DFT results

amorphous HfO2 with 6.7×10¹⁴ OH/cm², full inhibitor layer of pyrrole (bound by pyrrole + OH* → C4H4N* + H2O), 1.19 nm² cell, 3.3 molecules per nm²
functional: r²SCAN+rVV10
remark: one patch of a glass that a learned potential made; the full layer is unfavourable at 200 °C and 100 Pa
average length of the C–Hf bonds anchoring the molecules to the surface: 2.54 Å
average length of the N–Hf bonds anchoring the molecules to the surface: 2.19 Å
Bader charge of the largest adsorbed moiety of a molecule, averaged over the molecules: -0.67 e
dipole moment change per cell with respect to the uninhibited surface (positive end outward = positive): -0.53 e Å